r2SCAN+U+rVV10 predicts that NH₄V(HPO₃)₂ in Cmc2₁, No. 36 has a P 3p electron count per atom (filled states) of 1.5, a VBM-referenced center of mass of the occupied P 3p partial DOS of -6.82 eV, an O 2p electron count per atom (filled states) of 5.0 and a VBM-referenced center of mass of the occupied O 2p partial DOS of -4.33 eV.
r2SCAN meta-GGA gives CaGaAl in Pnma, No. 62 a Ga 4s electron count per atom (filled states) of 1.2, an EF-referenced center of mass of the occupied Ga 4s partial DOS of -6.89 eV, a Ga 4p electron count per atom (filled states) of 2.8, an EF-referenced center of mass of the occupied Ga 4p partial DOS of -2.76 eV, an Al 3p electron count per atom (filled states) of 2.3 and an EF-referenced center of mass of the occupied Al 3p partial DOS of -3.26 eV.
r2SCAN meta-GGA gives ZnIn₄Ga₃ in C2/m, No. 12 a Zn 3d electron count per atom (filled states) of 10, an EF-referenced center of mass of the occupied Zn 3d partial DOS of -7.77 eV, an In 5s electron count per atom (filled states) of 1.3, an EF-referenced center of mass of the occupied In 5s partial DOS of -4.56 eV, an In 5p electron count per atom (filled states) of 1.6 and an EF-referenced center of mass of the occupied In 5p partial DOS of -3.76 eV.
r2SCAN meta-GGA predicts that MoSb₂S in C2/m, No. 12 has a Mo 4d electron count per atom (filled states) of 5.3, an EF-referenced center of mass of the occupied Mo 4d partial DOS of -3.27 eV, a Sb 5s electron count per atom (filled states) of 1.7, an EF-referenced center of mass of the occupied Sb 5s partial DOS of -9.53 eV, a Sb 5p electron count per atom (filled states) of 3.2 and an EF-referenced center of mass of the occupied Sb 5p partial DOS of -3.27 eV.
r2SCAN+U predicts that RbFe(SO4)2 in P-3 has an O 2p electron count per atom (filled states) of 4.9 and a VBM-referenced center of mass of the occupied O 2p partial DOS of -2.81 eV.
r2SCAN+rVV10 gives C₂₈H₂₂Cl₂N₂ in P1̄, No. 2 a C 2p electron count per atom (filled states) of 2.7, a VBM-referenced center of mass of the occupied C 2p partial DOS of -5.46 eV, a H 1s electron count per atom (filled states) of 0.6, a VBM-referenced center of mass of the occupied H 1s partial DOS of -6.59 eV, a N 2p electron count per atom (filled states) of 3.0 and a VBM-referenced center of mass of the occupied N 2p partial DOS of -7.02 eV.
r2SCAN meta-GGA predicts that Ca₃Au₂Ga₉ in Immm, No. 71 has an Au 5d electron count per atom (filled states) of 9.6, an EF-referenced center of mass of the occupied Au 5d partial DOS of -5.37 eV, a Ga 4s electron count per atom (filled states) of 1.1, an EF-referenced center of mass of the occupied Ga 4s partial DOS of -6.81 eV, a Ga 4p electron count per atom (filled states) of 2.4 and an EF-referenced center of mass of the occupied Ga 4p partial DOS of -3.52 eV.
r2SCAN meta-GGA gives La₈Rh₅Ag in I4̄, No. 82 an Ag 4d electron count per atom (filled states) of 9.7 and an EF-referenced center of mass of the occupied Ag 4d partial DOS of -5.60 eV.
r2SCAN meta-GGA gives SrPd2GaAs in P4/nmm a Pd 4d electron count per atom (filled states) of 9.3, an EF-referenced center of mass of the occupied Pd 4d partial DOS of -3.32 eV, a Ga 4s electron count per atom (filled states) of 1.3, an EF-referenced center of mass of the occupied Ga 4s partial DOS of -6.36 eV, a Ga 4p electron count per atom (filled states) of 2.2 and an EF-referenced center of mass of the occupied Ga 4p partial DOS of -2.85 eV.
r2SCAN meta-GGA predicts that Sr2Pd4GeP3 in P-4m2 has a P 3p electron count per atom (filled states) of 3.9 and an EF-referenced center of mass of the occupied P 3p partial DOS of -3.70 eV.
r2SCAN meta-GGA predicts that SrIrVO₆ in C2, No. 5 has an Ir 5d electron count per atom (filled states) of 6.3, a VBM-referenced center of mass of the occupied Ir 5d partial DOS of -4.31 eV, a V 3d electron count per atom (filled states) of 2.9, a VBM-referenced center of mass of the occupied V 3d partial DOS of -4.40 eV, an O 2p electron count per atom (filled states) of 4.9 and a VBM-referenced center of mass of the occupied O 2p partial DOS of -3.68 eV.
r2SCAN+rVV10 gives SbAsSe₃ in Pnma, No. 62 a Sb 5s electron count per atom (filled states) of 1.9, a VBM-referenced center of mass of the occupied Sb 5s partial DOS of -8.56 eV, a Sb 5p electron count per atom (filled states) of 2.5, an As 4s electron count per atom (filled states) of 1.9, a VBM-referenced center of mass of the occupied As 4s partial DOS of -10.12 eV and an As 4p electron count per atom (filled states) of 2.7.
r2SCAN meta-GGA gives W₂Cr₄Al₃C₃ in C2/c, No. 15 a C 2p electron count per atom (filled states) of 3.2 and an EF-referenced center of mass of the occupied C 2p partial DOS of -5.47 eV.
r2SCAN+rVV10 gives TlBaVS₄ in P2₁/m, No. 11 a Tl 6s electron count per atom (filled states) of 1.9, a VBM-referenced center of mass of the occupied Tl 6s partial DOS of -3.66 eV, a Tl 6p electron count per atom (filled states) of 0.9, a Ba 5p electron count per atom (filled states) of 6.0, a VBM-referenced center of mass of the occupied Ba 5p partial DOS of -11.94 eV and a V 3d electron count per atom (filled states) of 3.8.
r2SCAN meta-GGA gives Nd₂O₂(CN₂) in P3̄m1, No. 164 a Nd 5d electron count per atom (filled states) of 1.2, a VBM-referenced center of mass of the occupied Nd 5d partial DOS of -2.57 eV, a C 2p electron count per atom (filled states) of 1.9, a VBM-referenced center of mass of the occupied C 2p partial DOS of -4.44 eV, an O 2p electron count per atom (filled states) of 4.8 and a VBM-referenced center of mass of the occupied O 2p partial DOS of -1.87 eV.
r2SCAN+rVV10 predicts that ordered Cs₀.₅Rb₂Na₀.₅Bi in P6̄m2, No. 187 has a Cs 5p electron count per atom (filled states) of 6.0, an EF-referenced center of mass of the occupied Cs 5p partial DOS of -9.67 eV, a Rb 4p electron count per atom (filled states) of 6.0, an EF-referenced center of mass of the occupied Rb 4p partial DOS of -12.67 eV, a Bi 6s electron count per atom (filled states) of 1.8 and an EF-referenced center of mass of the occupied Bi 6s partial DOS of -9.35 eV.